* B2 LuMg (Pm-3m): GGA-PBEsol formation energy per atom -0.02 eV atom⁻¹
* IrCu (P-6m2): BLYP (remark: doubtful: it includes the strain energy of another functional's geometry) formation energy per atom 0.18 eV atom⁻¹
* HfZr$_2$B$_6$ (R-3m): GGA-PBEsol formation energy per atom -1.09 eV atom⁻¹
* W$_3$Ag (Pm-3m): GGA-PBEsol formation energy per atom 0.50 eV atom⁻¹
* SiC (P-6m2): GGA-PBEsol formation energy per atom 0.96 eV atom⁻¹ [lab value: SiC (3C, F-43m): formation enthalpy -64 kJ/mol, or -0.332 eV/atom]
* YC$_6$ (Pm-3m): SCAN formation energy per atom 2.13 eV atom⁻¹
* TaTiWC$_3$ (I4mm): PET-OMAD-S (machine-learned potential) formation energy per atom -0.55 eV atom⁻¹
* LaYRu$_6$B$_4$ (P6/mmm): PET-OMAD-S (machine-learned potential) formation energy per atom -0.42 eV atom⁻¹
* TiTaAl$_2$ (P4/mmm): MACE-MPA-0 (machine-learned potential) formation energy per atom -0.32 eV atom⁻¹
* ScB3N4 (P-43m): PET-OMAD-S (machine-learned potential) formation energy per atom -0.79 eV atom⁻¹
* VTaCP (P-6m2): SevenNet-0 (machine-learned potential) formation energy per atom 0.02 eV atom⁻¹
* Cs$_2$AuSbCl$_6$ (Fm-3m): PBEsol+D3 (remark: doubtful: it includes the strain energy of another functional's geometry) formation energy per atom -1.34 eV atom⁻¹